Calculated properties

Crystal  Symmetry  Method  Remark  Formation energy referenced to the Immm phases of MoZr2N and TiZr2N [meV/atom]
Zr6Mo2TiN3  C2/m, monoclinic  LDA  doubtful: it includes the strain energy of another functional's geometry  -22.82